{"formula": "clean Pd(110) surface", "case": "recoil ejection of Pd from the surface, topmost Pd, 7-fold coordinated to Pd atoms of the surface, recoiling along the outward normal with an initial 5.061 eV, lateral cell area 0.86 nm², 0 K, single MD trajectory", "xc": "r2SCAN molecular dynamics", "local moment μ_Pd (within atomic spheres, t = 17.2 fs) [μ_B]": 0.35, "local moment μ_Pd (within atomic spheres, t = 36.91 fs) [μ_B]": 0.27, "local moment μ_Pd (within atomic spheres, t = 59.46 fs) [μ_B]": 0.24, "local moment μ_Pd (within atomic spheres, t = 81.36 fs) [μ_B]": 0.22, "local moment μ_Pd (within atomic spheres, t = 113 fs) [μ_B]": 0.20, "local moment μ_Pd (within atomic spheres, t = 148.98 fs) [μ_B]": 0.16}